DFT results

Mn2Fe(CN)6 (manganese ferrocyanide) (space group P-31m), at 300 K by r2SCAN → lattice thermal conductivity 4.3 W/(m K), isotopically pure lattice thermal conductivity 4.3 W/(m K), lattice thermal conductivity in 100 nm grains 3.0 W/(m K), lattice thermal diffusivity 2.0 mm²/s, heat capacity weighted anharmonic linewidth percent of frequency 2.7
Ca2CoNi3As4 (space group P-4m2) by r²SCAN+SOC → magnetic anisotropy constant -0.38 MJ/m³, magnetic anisotropy energy -0.38 meV per magnetic atom
Fe2MnTi (space group P4/mmm) by r²SCAN+SOC → orbital moments (spins along c, Mn) 0.007 μB, orbital moments (spins along c, Fe) 0.054 μB, orbital moments (spins along a, Ti) -0.017 μB, orbital moments (spins along a, Mn) 0.006 μB, orbital moments (spins along a, Fe) 0.048 μB
IrSbTe (space group Pca21) by r2SCAN → field gradient Vzz (Ir) -8.49 ×10²¹ V/m², field gradient's asymmetry (Ir) 0.11, quadrupole coupling size (Ir) 168 MHz, highest NQR line (Ir) 84.0 MHz
Au6MnPt2 (space group C2/m) by r2SCAN → field gradient Vzz (Pt) -5.30 ×10²¹ V/m², field gradient's asymmetry (Pt) 0.03
Ba2Pt (space group P42/mnm) by r2SCAN → field gradient Vzz (Pt) 6.08 ×10²¹ V/m², field gradient's asymmetry (Pt) 0.78
2D heterostructure BiTeBr/BiTeI by r²SCAN+rVV10 → interface dipole 0.01 eV
Au2SnZr (space group P4/mmm), 197Au Mössbauer spectroscopy by r2SCAN → quadrupole splitting (Au) 0.77 mm/s, field gradient Vzz (Au) 6.83 ×10²¹ V/m², field gradient's asymmetry (Au) 0.65